crystal, case, theory, remark, result
"indium gallium oxide (amorphous, 1 In per 2 Ga)", "H atom (neighbours Ga at 1.58 Å (which has 4 O); nearest O at 2.54 and 2.54 Å) at an O vacancy holding two H (charge 0; as two H on metals; the missing O was bonded to 2 In and 1 Ga; nearest metals Ga at 1.9 Å, Ga at 2.7 Å, In at 2.9 Å, Ga at 3.2 Å and In at 3.3 Å)", LAK on r²SCAN geometries, "such values missed their lab check, which had only other elements; a learned potential made the glass", ²H quadrupole coupling C_Q (eQV_zz/h) 0.083 MHz; η_Q 0.02
gaseous SiH(NSi2H6), name: (disilylamido)hydridosilicon, G0W0@ωB97X-D3(BJ)//ωB97X-D3(BJ), -, "IE of occupied level 7, numbered from the top with degenerate levels merged 13.7 eV; IE of occupied level 8, numbered from the top with degenerate levels merged 14.1 eV; IE of occupied level 9, numbered from the top with degenerate levels merged 16.3 eV; IE of occupied level 10, numbered from the top with degenerate levels merged 18.1 eV; IE of occupied level 11, numbered from the top with degenerate levels merged 18.7 eV"
"rearranged surface-fluorinated wz-ZnO(10-10) slab bearing F, with HF adsorbed at an areal density of 1.5 nm⁻²", cell area 1.34 nm², rev-vdW-DF2//r²SCAN+rVV10, "a rebuilt layer, which a real surface needn't reach", "ΔV_vac relative to the unmodified surface, referenced to the bulk-like potential in the slab interior -0.23 eV"
association complex formed by Ga(C2H5)2(CH3) and Al(CH3)3 in the gas phase before they exchange ligands to yield Ga(C2H5)(CH3)2 and Al(C2H5)(CH3)2, singlet spin state, r²SCAN-D4//ωB97X-D3(BJ), not checked against measurements, relative enthalpy ΔH at 298 K (isolated reactants taken as zero) -72.2 kJ mol⁻¹
clean (111) surface of bixbyite Sc2O3, "reaction Sc(hfac)* + Hhfac(g) → Sc(hfac)2* + H* (on O) at a top Sc atom (originally bonded to 5 O), cell area 1.67 nm²", HSE06-D3(BJ)//r²SCAN+rVV10, not checked against measurements; a state may be metastable, ligand uptake energy (negative = exothermic) -1.99 eV
clean Si(111)-2×2 with adatoms, "band of the rock of AsH2 bonded to Si (one mode per cell) at the reacting site after the step AsH3(g) → AsH2* + H* (at an adatom and the nearest rest atom (bare Si and bare Si)), 1.5 nm² cell", rev-vdW-DF2, not checked against measurements; the product may have lower forms, IR intensity per cell with the field normal to the surface 0.0 km/mol
transition state of the gas-phase ligand exchange Co(Me-amd)2 + Al(CH3)3 → Co(Me-amd)(CH3) + Al(Me-amd)(CH3)2, "quartet path, step 2 of 2; Me-amd: N,N'-dimethylacetamidinate", ωB97X-D3(BJ), -, magnitude of the imaginary wavenumber 78 cm^-1; q_Hirshfeld (first reactant fragment) 0.20 e; N_α − N_β on the first reactant fragment 2.88
gallium(III) arsenide, "Ir_{Ga} defect, 1 × 10²⁰ cm⁻³ defects in the +1 charge state, 1 unpaired electron each, excluding scattering by free carriers", r²SCAN + T-matrix and Boltzmann transport, "this method missed its lab check on dopants that give free carriers; the defect's scattering is probably a little low; leaves out scattering by the defect's spin or reorientation; rough, as its electronic state depends on the k-points", relative decrease in lattice thermal conductivity κ_L at 300 K 62 %; Δ(1/κ) at 300 K 38 m K/kW